Calculated properties

| Crystal | Space group | Functional | Remark | Magnetization M [μB per atom] | measured |
|---|---|---|---|---|---|
| Mn2HgGa | P4/mmm | r²SCAN | - | 0.00 | - |
| FeCo3 | P-6m2 | r²SCAN | - | 2.01 | - |
| V3Cr2GaSn2 | I4/m | r²SCAN | - | 0.23 | - |
| Sr5VSb4 | P-1 | r²SCAN | - | 0.02 | - |
| PtAu2MoO6 | Cmc2_1 | r²SCAN | - | 0.00 | - |
| BaCu3PSe5 | P-1 | r²SCAN | - | 0.00 | - |
| ScNiPt2 | P4/mmm | r²SCAN | - | 0.16 | - |
| V2CoRuAs2 | P2_1/m | r²SCAN | - | 0.00 | - |
| C14H6N6Se | P-1 | r2SCAN+D4 | - | 0.00 | - |
| Rb4K2CdP2Te | R-3m | r²SCAN | - | 0.00 | - |
| CuFe2O4 (copper ferrite) | P4_122 | r2SCAN+U | - | 0.14 | CuFe2O4 (inverse spinel): saturation moment per atom = 0.186 μB (0 K) |
| Li2VN2 | P4_2/nmc | r²SCAN | the magnetic order is undecided | 0.00 | - |
| La3Ru | Pnma | r²SCAN | - | 0.00 | - |
| PbZr3O2 | Pc | r2SCAN+rVV10 | the magnetic order is undecided | 0.03 | - |
| CuNi2PtO5 | P2/m | r2SCAN+U | - | 0.00 | - |
| Cu3Sn | Cmcm | r²SCAN | - | 0.00 | - |
| CrMoN2 | Pmn2_1 | r²SCAN | - | 0.00 | - |
| W4MoSi | P4/nmm | r²SCAN | - | 0.00 | - |
| In3Al5As8 | Pm | HSE | - | 0.00 | - |
| CuWO3(NO3) | P-62m | r2SCAN+rVV10 | - | 0.00 | - |
| Zr4Ta17Mn16 | I4/mmm | r²SCAN | - | 0.00 | - |
| FeTa3N6 | Pnma | r²SCAN | - | 0.00 | - |
| LaCuO3 | Pnma | r2SCAN+U | - | 0.00 | - |
| Au2RuMoO6 | P1 | r²SCAN | - | 0.08 | - |